Simulation summary

Calculations on Mo5Ag2 (space group I4/mmm, no. 139) with HSE12s (remark: doubtful: the cell's symmetry or starting geometry may have kept it from a lower structure) yield a density of electronic states g(E) within roughly 0.4 eV on either side of the Fermi level of 0.680 states/eV per atom.

With r2SCAN+D4, we obtain for a neutral Cu vacancy defect (Vac_Cu) (4-fold site) in Cu5ZnO8 (space group F-43m, no. 216) (calculated in a cell of 28 atoms) a density of electronic states g(E) within roughly 0.4 eV on either side of the Fermi level of 0.396 states/eV per atom, a degree of spin polarisation around EF of 80.96 %, a total magnetization of the cell of 13 μ_B and a highest spin magnetic moment among all atomic sites of 0.936 μ_B.

Calculations on Mg replacing Cu (Mg_Cu) in L1₁-ordered PtCu (1 out of 16) with r2SCAN+SOC yield a density of electronic states g(E) within roughly 0.4 eV on either side of the Fermi level of 0.456 states/eV per atom.

Calculations on W2MnB2 (space group P4/mbm, no. 127) with r2SCAN (remark: not the ground state) yield a density of electronic states g(E) within roughly 0.4 eV on either side of the Fermi level of 0.336 states/eV per atom, a degree of spin polarisation around EF of -7.40 % and a highest spin magnetic moment among all atomic sites of 2.582 μ_B.

Calculations on a neutral Pt vacancy defect (Vac_Pt) (10-fold site) in LaPt3Sn (space group P4mm, no. 99) (calculated in a cell of 30 atoms) with r2SCAN+SOC yield a density of electronic states g(E) within roughly 0.4 eV on either side of the Fermi level of 0.433 states/eV per atom.

With PBEsol, we obtain for MgNi4As2 (space group P42/mnm, no. 136) a density of electronic states g(E) within roughly 0.4 eV on either side of the Fermi level of 0.606 states/eV per atom, a G_VRH of 43.87 GPa, a Young's modulus (Voigt–Reuss–Hill average) of 120.2 GPa, a second-order elastic constant C11 of 179.1 GPa, a second-order elastic constant C12 of 138.5 GPa and a second-order elastic constant C13 of 127.9 GPa.

With PBEsol, we obtain for a neutral Zr-on-Pd antisite (site 2 of 3) in Zr3Pd5 (space group P4/mmm) (32-atom cell) a density of electronic states g(E) within roughly 0.4 eV on either side of the Fermi level of 0.709 states/eV per atom.

Calculations on SrAg4 (space group Fmmm, no. 69) with GAM yield a density of electronic states g(E) within roughly 0.4 eV on either side of the Fermi level of 0.359 states/eV per atom.

Calculations on Mn replacing Ti (Mn_Ti) (site 1 of 2) in Ti3Pt2PdZn2Al (space group Amm2, no. 38) (Mn doping level: 11.1%) with optPBE-vdW yield a density of electronic states g(E) within roughly 0.4 eV on either side of the Fermi level of 0.701 states/eV per atom, a degree of spin polarisation around EF of 3.55 %, a total magnetization of the cell of 1.703 μ_B and a highest spin magnetic moment among all atomic sites of 3.388 μ_B.

With HISS, we obtain for α-pentatantalum trisilicide a density of electronic states g(E) within roughly 0.4 eV on either side of the Fermi level of 0.272 states/eV per atom.

Calculations on P substituting for C (next to 3 Hf, 2 Nb and 1 Ta) in Hf3Ta2NbC6 (space group P-1) (1 in 12) with PBEsol yield a density of electronic states g(E) within roughly 0.4 eV on either side of the Fermi level of 0.296 states/eV per atom.

Calculations on a neutral Ge vacancy defect (Vac_Ge) (next to 1 Ge, 4 Si and 5 W) in ordered W0.75Mo0.25GeSi (space group P4mm, no. 99) (calculated in a cell of 48 atoms) with r2SCAN yield a density of electronic states g(E) within roughly 0.4 eV on either side of the Fermi level of 0.232 states/eV per atom.